Task: estimate the HSE06 result for an interstitial C atom close to the interface between SiO2 and 4H-SiC(11-20) (0.9 Å into the 4H-SiC from interface 1, bonded to 1 C + 2 Si at charge +2, bonded to 1 C + 3 Si at charge -2) (remark: one site in one model; one charge is only metastable; the defect moves or rebonds away from this site; this method missed its lab check).
Answer: vertical level above valence band of 4H-SiC (charge +2 to +1) 0.46 eV, relaxation energy after the vertical transition (charge +2 to +1) 0.52 eV, vertical level above valence band of 4H-SiC (charge +1 to +2) -0.21 eV, relaxation energy after the vertical transition (charge +1 to +2) 0.15 eV and mass-weighted displacement ΔQ between the charge states (+2/+1) 2.0 amu^½ Å